DFT results

compound & symmetry & case & method & remark & result \\
\hline
amorphous Al$_{2}$O$_{3}$ on an amorphous InGaZnO$_{4}$ substrate & - & In atom (bonded to 5 O at 2.04 to 2.46 Å; 2.9 Å from the defect's centre; 1.0 Å into the amorphous InGaZnO4 from the interface) at an O vacancy with added H (charge +3; 1.6 Å into the amorphous InGaZnO4 from the interface) in a stack & HSE06 ΔSCF & atoms' shifts narrowly missed their lab check; one small model of the interface; includes a wider rearrangement of the stack; an unsure alignment; atoms move off their sites; the passivant doesn't stay bonded at the defect & ΔE$_{B}$(In 3d) referenced to the average line position inside the a-InGaZnO$_{4}$ layer without the defect 1.32 eV \\
a-In–Ga–Zn–O with cation ratio In:Ga:Zn = 2:1:3 & - & O atom (bonded to 1 In and 3 Zn; 2.81 Å from the defect) at interstitial H (charge -1; as H on metal; nearest metals Zn at 1.6 Å, Zn at 1.7 Å, Ga at 2.5 Å, Zn at 2.5 Å and Ga at 3.0 Å) & HSE06 on r2SCAN geometries & such values missed their lab check; a learned potential made the glass; usually not the lowest form at this charge & nuclear quadrupole coupling constant C_Q of ¹⁷O -3.24 MHz \\
Ti_Al substitutional defect at the coincidence interface between IrAl(110) and O-terminated SiO$_{2}$(0001) (α-quartz) & - & one solute atom per 1.27 nm², matched at 10:6 surface cells, rotated by 0°, SiO2 strained by 1.4% and -0.6% & r²SCAN & not checked against measurements; an idealized interface, with no sites tried inside the SiO2; the partner has distorted; the host has moments that may be an artifact & impurity segregation energy at the most favourable site with respect to a substitutional lattice site in bulk IrAl (negative = exothermic) -1.14 eV \\
α-quartz SiO$_{2}$(10$\bar{1}$0), vicinal silanol coverage 7.6 nm⁻² & - & reaction O-H* + AlMe3 → O-AlMe2* + CH4 (first ligand exchange), 1.31 nm² cell & r2SCAN+rVV10 & not checked against measurements & adsorption energy before reaction (negative if bound) -1.15 eV; reaction energy from separated reactants to separated products -2.81 eV; E$_{rxn}$ with the gaseous product still adsorbed, relative to the separated reactants -2.97 eV; ΔE$_{des}$ of the gaseous product 0.16 eV \\
diffusion of the interstitial C along the coincidence interface of Al-terminated θ-CuAl2(001) with TiN(001) & - & matched at 1:4 surface cells, rotated by 0°, TiN strained by 0.3% and 0.3% & RPBE & the same calculation in r2SCAN missed its lab check; an idealized interface & E$_{seg}$ relative to the same defect in bulk CuAl$_{2}$ (negative = bound) 0.14 eV \\
OH/H-terminated Ge(100)-(2×1) (one of each per dimer, all OH on one side of the row) & - & etch step (*Ge)2(*GeH)Ge(OH) + HBr(g) → (*Ge)2GeBr(OH) + *GeH2 (HBr breaking the Ge-Ge dimer bond), at the Ge that starts bonded to O at 1.80, Ge at 2.44, Ge at 2.45 and Ge at 2.51 Å, whose 2.51 Å bond breaks, 1.28 nm² cell & transition-state theory on r2SCAN+rVV10 & this method missed its lab check on barriers; a higher saddle may lie on the way & log base 10 of the number of barrier crossings per second per open site from the gas at 250 °C and 1 Torr -3.6; log base 10 of the number of barrier crossings per second per open site from the gas at 600 °C and 1 Torr -1.0 \\
gas-phase formation of Pt(CH$_{3}$)Cl(CO)$_{2}$ and Si(CH$_{3}$)$_{4}$ from Pt(CH$_{3}$)$_{2}$(CO)$_{2}$ and SiCl(CH$_{3}$)$_{3}$ via ligand exchange & - & - & PW6B95-D3(BJ)//ωB97X-D3(BJ) & not checked against measurements & enthalpy of reaction at 298 K 11.4 kJ mol⁻¹ \\
BiSbTe$_{3}$ & P2/m, #10 & Ga-on-Bi substitution, an ordered alloy & r2SCAN+rVV10 & - & Bader charge on Ga for defect charge state q = 0 0.67 e; Bader charge on Ga for defect charge state q = -1 0.53 e; Bader charge on Ga for defect charge state q = -2 0.39 e \\
alpha-quartz GeO$_{2}$ & - & P-on-Ge substitution, net spin 1 μB at charge 0 and 0 μB at charge -1 & r²SCAN & one charge is never the lowest (negative U); such values missed their lab check & Franck–Condon energy E$_{FC}$ in final charge state 0, from the ground-state geometry of initial charge state -1 1.16 eV; Huang–Rhys factor S for relaxation in charge state 0 from the geometry of charge state -1 41; ħω_eff, charge state q = 0, along the 0/-1 configuration coordinate 23 meV; Franck–Condon energy E$_{FC}$ in final charge state -1, from the ground-state geometry of initial charge state 0 1.11 eV; Huang–Rhys factor S for relaxation in charge state -1 from the geometry of charge state 0 37; ħω_eff, charge state q = -1, along the 0/-1 configuration coordinate 24 meV \\
MgO & Fm$\bar{3}$m, #225 & N-on-O substitution next to a Na-on-Mg substitution, charge +1, spin 1/2, about Cs symmetry, nucleus: O with 1 N at 1.46 Å and 4 Mg at 2.01 to 2.26 Å, 1.46 Å from the atom with the most spin & PBEsol on HSE06 geometries & this charge is never the stable one & ¹⁷O isotropic hyperfine coupling constant -4.68 MHz; electron–nuclear dipolar coupling constant T for ¹⁷O (A∥ = A$_{iso}$ + 2T) -21.5 MHz; ¹⁷O NQCC -12.5 MHz; Voronoi spin population of the atom 0.118 electrons \\
diffusion of the interstitial F along the Σ3 (111)[1-10] symmetric tilt grain boundary in CsCl-type IrAl & - & - & r²SCAN & not checked against measurements; some host atoms leave their sites in the lowest form & E$_{seg}$ relative to the same defect in bulk IrAl (negative = bound) -3.79 eV \\
rutile (TiO$_{2}$) & - & Mn-on-Ti substitution, charge +1, spin 2, about C1 symmetry, nucleus: O with 1 Mn at 1.89 Å and 2 Ti at 1.92 to 2.05 Å, 1.89 Å from the atom with the most spin, mean of 4 alike & DD-PBE0 on HSE06 geometries & a lower, rearranged state exists & ¹⁷O isotropic hyperfine coupling constant -1.06 MHz; electron–nuclear dipolar coupling constant T for ¹⁷O (A∥ = A$_{iso}$ + 2T) 3.07 MHz; ¹⁷O NQCC -3.48 MHz; Voronoi spin population of the atom 0.070 electrons \\
a-In–Ga–Zn–O with cation ratio In:Ga:Zn = 1:1:4 & - & O atom (bonded to 1 In and 4 Zn; 3.12 Å from the defect) at an O vacancy with one H 3.8 Å away (charge -1; as H on metal; the missing O was bonded to 1 In, 1 Ga and 2 Zn; the metals nearest to the vacant site are Zn at 1.6 Å, In at 1.6 Å, Zn at 2.1 Å, Zn at 2.4 Å and Ga at 2.9 Å) & LAK on r2SCAN geometries & such values missed their lab check; a learned potential made the glass; it may ionize in a larger cell; metals trap two of the electrons, and in HSE06 such forms are almost never as stable as charge +1 & nuclear quadrupole coupling constant C_Q of ¹⁷O -2.38 MHz \\
yttrium in place of an tungsten atom in amorphous W$_{50}$Si$_{20}$N$_{30}$ & - & mean over sites & PBEsol on r2SCAN geometries & not checked against measurements; a learned potential made the glass; the glass settled further at some sites & site-substitution energy against elemental bulk Y and W -0.48 eV \\
isolated H atom on unsupported monolayer WSe$_{2}$ (1H phase) with one upper-surface Se vacancy & - & where it lands from below & rev-vdW-DF2 on r2SCAN+rVV10 geometries & - & net spin magnetisation 1 μB \\
wurtzite AlN & - & Ga-on-Al substitution next to an Al vacancy defect, charge -1, spin 1, about C1 symmetry, nucleus: Ga with 4 N at 1.91 to 1.95 Å, part of the defect, 3.78 Å from the atom with the most spin & r2SCAN on HSE06 geometries & the isotropic part lacks core polarization; in a test radical the isotropic part was over 25% off the all-electron value & isotropic hyperfine parameter a(⁶⁹Ga) -45.8 MHz; axial hyperfine coupling constant b of ⁶⁹Ga (with A∥ = a + 2b) 1.63 MHz \\
ordered Hf$_{0.5}$Zr$_{0.5}$O$_{2}$ & Pc, #7 & N-on-O substitution next to a W-on-Hf substitution, polar orthorhombic phase, Hf and Zr in alternate (001) planes, charge 0, at a 3-fold site of O, C1 symmetry, local vibrational mode: the only one, mainly a stretch of W-N & r²SCAN & its lab check passed, but had no case like this & harmonic wavenumber shift Δν for ¹⁵N-for-¹⁴N substitution at the defect's nitrogen atom -28.3 cm^-1 \\
Co at the Σ3(111)[1$\bar{1}$0] coherent twin boundary in fcc Ir & - & 1.3 solute atoms per nm² & PBEsol & the same calculation in r2SCAN missed its lab check & segregation energy at the most stable site, relative to the most stable site in bulk Ir (negative = bound) -0.14 eV \\
gallium zinc oxide (amorphous, 5 Ga per 1 Zn) & - & O atom (neighbours Ga at 1.82 Å (which has 4 O), Ga at 1.94 Å (5 O), Zn at 2.26 Å (6 O)), defect-free, quenched sample 5, 1 eV broadening, energy scale calibrated to ZnO's measured peak & r2SCAN with half a core hole & such values missed their lab check; a learned potential made the glass & photon energy at which the O K-edge absorption cross section first reaches 0.25 Mb 531.65 eV; centre of gravity of the oxygen K-edge X-ray absorption spectrum over 528–548 eV 539.14 eV; E$_{peak}$ (O K-edge XAS, peak 1 of 2) 533.2 eV; O K-edge NEXAFS peak energy (2nd peak out of 2) 541.2 eV \\
α-Al$_{2}$O$_{3}$(0001) originally bare, then O → 2 Cl substitution at 5.1 per nm² & - & recoil ejection of AlCl from the surface, kick along the outward normal to the group fragment of 1 Al and 1 Cl as a whole with ligands that it shared with its neighbours, which has 2 Al-O, 2 Al-Cl and 1 Cl-Al bonds to the surface and whose Al lies 4.32 Å below the highest atom, 1.37 nm² cell at 0 K, one trajectory after a recoil of 9.972 eV, the departing fragment being the kicked atoms with any ligands that hung on them, less any that have broken away & r2SCAN molecular dynamics & may be off, as the trajectory didn't conserve energy well & E$_{kin}$,n of the outgoing fragment at 172.34 fs 0.13 eV; E$_{kin}$,n of the outgoing fragment at 583.57 fs 0.06 eV; E$_{kin}$,n of the outgoing fragment at 643.56 fs 0.06 eV; E$_{kin}$,n of the outgoing fragment at 709.56 fs 0.30 eV \\
diamond cubic Si & - & substitutional C next to Cl in an interstitial position, net spin 0 μB at charge +1 and 1 μB at charge 0 & DD-r2SCAN & such barriers missed their lab check, and real ones can be far lower & classical activation energy for hole capture at charge 0, from the CC diagram 1.12 eV \\
a-In–Ga–Zn–O with cation ratio In:Ga:Zn = 10:1:1 & - & In atom (bonded to 6 O; 3.74 Å from the defect) at an O vacancy holding one H (charge -1; as H on metal; the missing O was bonded to 4 In; nearest metals In at 1.7 Å, In at 1.9 Å, In at 2.6 Å, In at 2.6 Å and In at 4.0 Å) & HSE06 on r2SCAN geometries & such values missed their lab check, which had only other elements; a learned potential made the glass; it may ionize in a larger cell; metals trap two of the electrons, and in HSE06 such forms are almost never as stable as charge +1 & ¹¹⁵In quadrupole coupling C_Q (eQV_zz/h) 171 MHz \\
Cu & Fm-3m & triangular 10-atom Cu islands on the (111) surface, unreconstructed, one layer high on the crystal's own sites, 6×6 cell, one bounded by A steps (square microfacets) and one by B steps (triangular microfacets) & r2SCAN+rVV10 on rescaled PBEsol geometries & not checked against measurements; includes the corners and the periodic images & energy of the A-step island relative to the B-step island 92.0 meV; excess energy of the island bounded by A steps over that bounded by B steps, per atomic spacing of total edge length 6.8 meV \\
a-In–Ga–Zn–O with cation ratio In:Ga:Zn = 5:1:6 & - & O atom (bonded to 1 In and 3 Zn; 3.14 Å from the defect) at an O vacancy (charge 0; the missing O was bonded to 1 In and 3 Zn; nearest metals In at 1.8 Å, Zn at 1.9 Å, Zn at 2.1 Å, Zn at 2.7 Å and Zn at 3.7 Å) & LAK on r2SCAN geometries & such values missed their lab check; a learned potential made the glass & nuclear quadrupole coupling constant C_Q of ¹⁷O 1.78 MHz \\
shorted MIM structure with nickel-terminated NiAl(001) plates and a (001)-oriented P4mm PbTiO$_{3}$ insulator & - & 16 cation planes thick, ending in TiO2 below and PbO above, CsCl-type NiAl strained to fit the film, abrupt single-domain model, at the bottom electrode & PBEsol with a finer k-mesh on r2SCAN+rVV10 geometries & the same calculation in r2SCAN+rVV10 missed its lab check; carriers spilled into the film in r2SCAN+rVV10, so barriers and fields reflect a pinned band edge, not the interface; includes any change in the interface's bonding & ferroelectric modulation of the electron barrier height (polarisation away from minus towards the electrode) 1.23 eV \\
film of HfO$_{2}$ on SiO$_{2}$-covered Si(110) & - & O atom (bonded to 1 H at 0.97 Å and 3 Hf at 2.19 to 2.37 Å; bonded to the added H; 1.1 Å into the amorphous HfO2 from the SiO2/HfO2 interface nearest the channel's lower face) at interstitial H (charge +1; 1.2 Å into the amorphous HfO2 from the SiO2/HfO2 interface nearest the channel's lower face) in a stack & HSE06 ΔSCF & atoms' shifts narrowly missed their lab check; one small model of the interface & defect-induced shift in the O 1s binding energy of the same atom 2.63 eV \\
a-In–Ga–Zn–O with cation ratio In:Ga:Zn = 2:1:1 & - & random O atom, defect-free & r2SCAN with half a core hole & such values missed their lab check; a learned potential made the glass & mean O K-edge NEXAFS onset of the 5 sites having 1 In, 1 Ga and 1 Zn as bonded neighbours (threshold of 0.25 Mb, spectra broadened by 1 eV and calibrated to the experimental peak of ZnO) 531.63 eV; centroid of the O K-edge X-ray absorption spectrum between 528 and 548 eV, broadened by 1 eV, aligned to the experimental peak of ZnO and averaged over 64 sites 538.66 eV; centre of gravity of the oxygen K-edge X-ray absorption from 528 to 548 eV, with 1 eV broadening and the energy scale set by the measured ZnO peak, smallest of 64 site values 538.00 eV; normalized first moment of the O K-edge XAS over 528–548 eV (1 eV broadening, energy axis aligned to the experimental ZnO peak, highest of 64 sites) 539.37 eV; site-to-site scatter of the normalized first moment of the O K-edge absorption spectrum (1σ, 64 sites) 0.30 eV; spectral centroid E$_{c}$ of the O K-edge absorption over 528–548 eV at 1 eV broadening, calibrated using the measured ZnO peak and averaged over the 7 sites with 2 In + 1 Ga coordination 538.88 eV \\
H_i in a-In-Sn-Zn-O (In:Sn:Zn = 4:1:1) & - & charge +1, as a hydroxyl whose O is bonded to Zn at 2.12 Å, In at 2.17 Å, In at 2.26 Å, with the next O 2.57 Å from H & r²SCAN & a learned potential made the glass; this method's wavenumbers just missed their lab check & harmonic O–H bond-stretching wavenumber 3699 cm^-1; r(O–H) 0.968 Å; Bader charge of H 0.57 e \\
O vacancy with 2 N in place of 2 O beside it near the interface of amorphous HfO$_{2}$ on amorphous InGa$_{3}$Zn$_{2}$O$_{8}$ & - & 0.7 Å into the amorphous InGa3Zn2O8 from interface 1 & HISS & one site in one model; a metastable level in HSE06; the glass itself may hold the carrier; involves a charge at which two N have bonded as N2 or its anion; the defect moves or rebonds away from this site; a nearby site is lower; a lower state of another sort isn't counted; includes a wider rearrangement of the stack; the same calculation in HSE06 missed its lab check & ε(+6/+5) − E$_{VBM}$, a-InGa$_{3}$Zn$_{2}$O$_{8}$ 3.38 eV \\
Sb in place of one N atom in the top plane of the N-terminated ε-TaN(10-11) surface & - & Sb relaxes off the site & RPBE on rescaled rev-vdW-DF2 geometries & the same calculation in rev-vdW-DF2 missed its lab check on pure metals; metastable, as the impurity lies lower away from the site & replacement energy of N by Sb (Sb from SbH$_{3}$ gas − 3/2 H$_{2}$, N to NH$_{3}$ gas − 3/2 H$_{2}$) -0.69 eV; segregation energy ΔE$_{seg}$ referenced to a like site 4.8 Å beneath the surface (negative values favour this site) -8.78 eV \\
the aqueous cleavage of the In-O bond of In(OH)2(H2O)-OIn(OH)2(H2O) (a cluster model of In2O3) by HBr & - & 3 further explicit waters, etchant at 1 mol/L, its parts already together, a path on which the metal first binds the new group & ωB97M-V/SMD//B3LYP-D4 & this method missed its lab check; includes the metal's uptake of water; the metal may hold too few waters; forms with a further bridge, which can be much lower, were left out & Gibbs energy change ΔG for forming the prereaction complex from the separated reactants at 25 °C -107.2 kJ mol⁻¹ \\
the reaction Rh(hfac)(CO)2* → Rh(hfac)(CO)* + CO* on Rh(111) precovered with 23.5 B per nm² & - & 1.57 nm² cell, hfac: hexafluoroacetylacetonate & harmonic transition-state theory on r2SCAN+rVV10//rev-vdW-DF2 & the same calculation in rev-vdW-DF2 missed its lab check on clean surfaces' barriers; the surface itself rearranges; the layer has a lower arrangement that the search missed; the barrier may be too high, as the path starts above the reactants' lowest state; the search may have missed a lower arrangement of the layer; the slab's lower magnetic state isn't used; may be too fast, as any rise to the separated fragments isn't counted & log10 of the forward rate coefficient in s⁻¹ at 200 °C 6.2; log10 of the forward rate coefficient in s⁻¹ at 300 °C 7.3; log10 of the forward rate coefficient in s⁻¹ at 400 °C 8.0 \\